Calculated properties

Calculations on NiCu$_{2}$Ag [No. 123] with WC yield a formation energy of 0.16 eV per atom. Calculations on a sheet of WReS$_{3}$Se (uniaxial strain of -3% in the sheet plane, transverse to the shortest primitive vector) with PBE yield a theoretical band gap of 0.00 eV. With LDA, we obtain for NiCu$_{3}$As$_{2}$ [No. 115] a cell volume per atom of 13.0 Å3/atom. Calculations on ScGaO3 [Pm-3m] with PBEsol (remark: without LO-TO splitting) yield a highest-frequency Γ mode without LO–TO splitting of 792 1/cm. With PBE, we obtain for ordered Ga$_{0.75}$Al$_{0.25}$P$_{0.5}$Sb$_{0.5}$ [No. 24] (remark: doubtful: the gap is so narrow that the bands may be inverted) a directionally averaged hole effective mass (harmonic mean) of 0.080 m_e. Calculations on lithium orthotitanate [No. 63] (+1% [001] uniaxial strain) with PBE+U (remark: doubtful: the k-points may have missed a band edge, or a crossing of bands) yield a conduction-band effective mass of 2.21 m_e. With GFN1-xTB (tight binding), we obtain for Ge7C [C2/m] (+1.5% biaxial strain in the (001) plane) a theoretical band gap of 0.00 eV. Calculations on MgAl [No. 166] with rSCAN yield a density of states N(E) averaged over approximately E$_{F}$ ± 0.4 eV of 0.395 states/eV per atom. Calculations on TaWCN [P3m1] with PET-OMAD-S (machine-learned potential) yield a minimum optical phonon frequency ω$_{min}$ at the Γ point (imaginary modes negative) of 124.1 1/cm. With SevenNet-0 (machine-learned potential), we obtain for ScPb$_{2}$SbO$_{6}$ [No. 225] a bulk modulus of 146 GPa. With LDA, we obtain for ZnO [F-43m] a theoretical band gap of 0.70 eV. When it is measured, the band gap is 3.27 eV (zinc blende). With rev-vdW-DF2, we obtain for a sheet of tungsten disulfide a directionally averaged hole effective mass (harmonic mean) of 0.415 m_e and an in-plane ⟨Y$_{2D}$⟩ of 147.2 N/m. With SevenNet-l3i5 (machine-learned potential), we obtain for Al$_{3}$PAs$_{2}$ [No. 119] a Voigt–Reuss–Hill shear modulus of 34.52 GPa, a Hill-averaged Young's modulus of 89.76 GPa, an elastic tensor component C$_{11}$ of 128.7 GPa, an elastic tensor component C$_{12}$ of 35.31 GPa, an elastic tensor component C$_{13}$ of 59.82 GPa and an elastic tensor component C$_{33}$ of 105.8 GPa. Calculations on β-tin nitride with SevenNet-l3i5+D3(BJ) (machine-learned potential) yield a minimum optical phonon frequency ω$_{min}$ at the Γ point (imaginary modes negative) of 57.34 1/cm. Calculations on rocksalt barium sulfide with PBE yield a conduction-band effective mass of 0.45 m_e. With EAM (force field), we obtain for Ti$_{2}$TaW$_{3}$ [No. 156] (-0.8% biaxial strain parallel to (0001)) a cell volume per atom of 16.7 Å3/atom. With PBE, we obtain for ordered Na$_{0.5}$Li$_{0.5}$TaS$_{3}$ [No. 146] (remark: doubtful: the cell is unstable against strain in DFT) an elastic tensor component C$_{11}$ of 85.70 GPa, an elastic tensor component C$_{12}$ of 42.30 GPa, an elastic tensor component C$_{13}$ of 32.16 GPa, an elastic tensor component C$_{33}$ of 77.22 GPa and an elastic tensor component C$_{44}$ of -0.41 GPa. With MS2, we obtain for ordered Ba$_{0.5}$Sr$_{0.5}$TiO$_{3}$ [No. 44] (remark: doubtful: it includes the strain energy of another functional's geometry) a formation energy of -3.30 eV per atom. Calculations on Cd$_{4}$ZnHgTe$_{6}$ [No. 6] (uniaxial [010] strain of +2.25%, laterally clamped) with r2SCAN yield a conduction-band effective mass of 0.07 m_e. Calculations on alpha-PbO2-type titanium dioxide (+2.4% biaxial strain parallel to (010)) with GFN1-xTB (tight binding) yield a strain-induced change in total energy of 8.921 meV atom⁻¹ and an average of the two in-plane principal stresses (tension taken as positive) of 6.301 GPa. Calculations on MoIrCoNi [No. 47] with PBEsol yield a density of states N(E) averaged over approximately E$_{F}$ ± 0.2 eV of 1.090 states/eV per atom and an average band velocity magnitude at E$_{F}$ of 2.377 10⁵ m/s. With PBEsol, we obtain for a sheet of MoSe2 (-1.2% uniaxial strain in its plane, at right angles to a shortest lattice vector) a minimum optical phonon frequency ω$_{min}$ at the Γ point (imaginary modes negative) of 167.6 1/cm. With HSE06, we obtain for ordered Cd$_{0.25}$Hg$_{0.75}$Te [No. 115] (sheared by +4.5% between the [100] and [001] axes) (remark: doubtful: the step to a band edge, which was taken from another method's bands, may not hold here) a theoretical lowest direct band-gap energy E$_{dir}$ of 0.237 eV. Calculations on ZrPdSn [No. 216] (-1.5% biaxial strain parallel to (111)) with PBE yield a strain-induced change in total energy of 6.969 meV atom⁻¹ and an average of the two in-plane principal stresses (tension taken as positive) of -3.488 GPa.